Computed values

Compound  Space group  Theory  Volume per atom [Å³ per atom]
monoclinic V₂MgS₄O₂  Cm  r2SCAN meta-GGA  19.5